Computed values

compound & symmetry & method & formation enthalpy [eV atom⁻¹] \\
\hline
LiV2O5 & Pmmn & PBEsol & -2.37 \\
HfWTi$_2$Si$_4$ & #6 & PBE & -0.56 \\